Calculations on the (110) surface of MgHfZn2 (space group Fm-3m) (4.6 Å film) with r2SCAN+SOC yield a vacuum work function of 3.87 eV. Calculations on a (11-20) slab of rhombohedral SnGe$_{3}$ (space group R-3, rhombohedral) (film 15.5 angstroms in thickness) with MACE-MPA-0 (machine-learned potential) yield a γ$_{surf}$ of 0.58 J m-2. Calculations on an ultrathin sheet of SnAu$_{2}$F$_{8}$ with DFT (r2SCAN) yield an a of 4.913 Å, a unit-cell parameter b of 7.731 Å and a distance between the outermost atomic planes of 3.136 Å. Calculations on a Si substitutional on Ge (Si$_\text{Ge}$) in orthorhombic ZnGePAs (space group I2$_{1}$2$_{1}$2$_{1}$, orthorhombic) (substitution level 1/8) with PET-OMat-S (machine-learned potential) yield a ΔE$_{sub}$ of -0.25 eV. With mBEEF, we obtain for a neutral O interstitial in MgCd2Zn4O7 (space group Cm) (42-atom cell, from the pure elements) (remark: doubtful: it includes the strain energy of another functional's geometry) a formation enthalpy of 1.18 eV. With DFT (r2SCAN), we obtain for Bi incorporated on the Ir sublattice in Ca5Ir3O12 (space group P-62m) (1 out of 6) an a of 9.421 Å, a c-axis lattice parameter of 3.219 Å, a ⟨d⟩ from the doped site to its 6 NNs of 2.140 Å and a volume change per atom of 2.084 %. With DFT (LDA), we obtain for a neutral Nb-on-Ta antisite defect (Nb$_\text{Ta}$) in hexagonal Ta$_{2}$NbWS$_{8}$ (space group P-6m2, hexagonal) (36-site supercell) a D(E) averaged from about 0.4 eV below to about 0.4 eV above E$_{F}$ of 0.512 states/eV per atom. Calculations on a Pt substitutional on Ni (Pt$_\text{Ni}$) (site 2 of 2) in monoclinic RuNi$_{4}$Si$_{10}$ (space group C2/m, monoclinic) (substitution level 1/12) with PBEsol+DMFT yield a maximum long-time d-shell magnetic moment in the paramagnetic phase of 0.040 μ_B and a max. instantaneous d moment of 1.343 μ_B. Calculations on triclinic Co$_{2}$Rh$_{4}$Ni$_{5}$ (space group P-1, triclinic) with hybrid DFT (HSE06) yield a D(E) averaged from about 0.4 eV below to about 0.4 eV above E$_{F}$ of 0.401 states/eV per atom, a spin polarization near E$_{F}$ of -25.74 % and a maximum site-projected spin moment of 2.286 μ_B. Calculations on a (100) slab of monoclinic PtNi$_{2}$ (space group C2/m, monoclinic) (film 7.7 angstroms in thickness) with PBEsol+DMFT yield a maximum long-time d-shell magnetic moment in the paramagnetic phase of 0.763 μ_B, a max. instantaneous d moment of 1.067 μ_B and an effective mass enhancement of 2.275. With DFT-PBEsol, we obtain for a neutral Al-site vacancy (V$_\text{Al}$) (14-fold site) in tetragonal Ru$_{2}$NiCuAl$_{2}$ (space group P4mm, tetragonal) (24 atoms per supercell, pure elements as reference) a formation enthalpy of 3.95 eV. Calculations on Ti2Mo3 (space group R-3m) with DFT-PBEsol yield a formation enthalpy of -0.16 eV per atom. Calculations on a (100) slab of tetragonal SrMg$_{2}$AuGa (space group I4mm, tetragonal) (film 4.4 angstroms in thickness) with hybrid DFT (HSE06) yield a vacuum work function of 2.89 eV. Calculations on a neutral Ti-on-Cu antisite defect (Ti$_\text{Cu}$) in cubic Ti$_{3}$Cu (space group Pm-3n, cubic) (supercell of 32 atoms, under titanium-rich conditions) with DFT-PBEsol yield a formation enthalpy of 0.86 eV. With DFT-PBEsol, we obtain for a Sb substitutional on Cu (Sb$_\text{Cu}$) in orthorhombic Cu$_{2}$ZnSiS$_{4}$ (space group Pmn2$_{1}$, orthorhombic) (substitution level 1/8) a ΔE$_{sub}$ of 3.12 eV. With hybrid DFT (HSE06), we obtain for the (001) surface of YWN3 (space group C2/c) (8.7 Å film) a valence band maximum below the vacuum level of 6.17 eV. Calculations on a (10-10) slab of hexagonal BaCa$_{3}$Pd (space group P6$_{3}$/mmc, hexagonal) (film 21.1 angstroms in thickness) with DFT (r2SCAN) yield a vacuum work function of 2.49 eV. Calculations on a (100) slab of orthorhombic TiCu$_{2}$ (space group Cmcm, orthorhombic) (film 11.8 angstroms in thickness) with r2SCAN+D3(BJ)-ATM yield a γ$_{surf}$ of 2.63 J m-2. Calculations on a (100) slab of orthorhombic BeSiN$_{2}$ (film 7.5 angstroms in thickness) with DFT-PBEsol yield a γ$_{surf}$ of 2.53 J m-2. With DFT-PBEsol, we obtain for tetragonal Cs$_{2}$YbCl$_{4}$ (space group I4/mmm, tetragonal) a formation enthalpy of -2.21 eV per atom. Calculations on SrNa2SeS (space group C2/m) with DFT (r2SCAN) yield an average volume per atom of 26.1 A^3/atom. Calculations on a Be substitutional on Ge (Be$_\text{Ge}$) in rhombohedral GeBi$_{2}$Te$_{4}$ (space group R-3m, rhombohedral) (substitution level 1/4) with SevenNet-l3i5 (machine-learned potential) (remark: doubtful: it includes the strain energy of another functional's geometry) yield a ΔE$_{sub}$ of 0.33 eV. With DFT-PBEsol, we obtain for a Sb substitutional on Te (Sb$_\text{Te}$) in monoclinic AgCuGa$_{2}$Se$_{2}$Te$_{2}$ (space group C2, monoclinic) (substitution level 1/10) a ΔE$_{sub}$ of 0.95 eV. With DFT (r2SCAN), we obtain for a neutral Co vacancy (site 4 of 4) in Fe8Co7Ni (space group I4/mmm) (32-atom cell, from the pure elements) a formation enthalpy of 1.91 eV. Calculations on a (100) slab of monoclinic MgBiS$_{2}$Br (space group C2/m, monoclinic) (film 12.6 angstroms in thickness) with hybrid DFT (HSE06) yield an electron affinity of 3.72 eV. With MACE-MPA-0 (machine-learned potential), we obtain for La2Y2LuP5 (space group C2/m, no. 12) a formation enthalpy of -1.57 eV per atom. Calculations on tetragonal YbPd$_{2}$Si$_{2}$ (space group I4/mmm, tetragonal) with DFT-PBEsol yield a D(E) averaged from about 0.4 eV below to about 0.4 eV above E$_{F}$ of 0.520 states/eV per atom. With DFT (r2SCAN), we obtain for a N substitutional on As (N$_\text{As}$) in tetragonal Ga$_{4}$PAs$_{2}$Sb (space group P-4m2, tetragonal) (substitution level 1/8) an a of 4.013 Å, a c-axis lattice parameter of 11.24 Å, a ⟨d⟩ from the doped site to its 4 NNs of 2.070 Å and a volume change per atom of -4.057 %. Calculations on triclinic SnGeTeS$_{3}$ (space group P1, triclinic) with PET-MAD-S 1.6+D3(BJ) (machine-learned potential) yield a formation enthalpy of -0.39 eV per atom. With PBEsol+SOC, we obtain for trigonal NaCrSe$_{2}$ (space group P-3m1, trigonal) a maximum site-projected spin moment of 2.998 μ_B and a largest absolute orbital contribution to an atom's magnetic moment of 0.003 μ_B. Measurements on NaCrSe2 (R-3m) find an ordered moment of 2.36 μB (for Cr, powder neutron diffraction). Calculations on a slab model of the (10-10) surface of Mn$_{2}$Ge (~14 Å thick, outermost Mn replaced by Ti) with DFT (r2SCAN) (remark: doubtful) yield a net magnetic moment μ of 1.74 Bohr magnetons per atom. With r2SCANh, we obtain for trigonal ScInN$_{2}$ (space group P3m1, trigonal) a computed energy gap of 2.48 eV.